Q: What does MACE-MPA-0 (machine-learned potential) give for TiVO4 in Pnc2 (biaxial ε∥ = -1.2%, (100) plane)?
A: The ΔE vs. the undeformed cell is 2.880 meV per atom and the mean in-plane stress σ∥ (positive = tensile) is -3.743 GPa.